DFT results

Formula; Symmetry; System; Functional; Remark; Result
MgSc6HfN8; C2/m; neutral Sc vacancy (site 1 of 3), 48-atom cell; r2SCAN meta-GGA; -; "mean radial shift ⟨Δr⟩ of the defect's first neighbours (negative if inward) 0.141 Å; max. displacement of host atoms 0.155 Å"
HfTaS2Te2; P3m1; F_S center (next to 3 Ta), 1 of 8 replaced; HSE06+D3(BJ); doubtful: a reported test of magnetic order or of stability may not show what is said of it; density of states N(E) averaged over approximately E_F ± 0.4 eV 0.292 states/eV per atom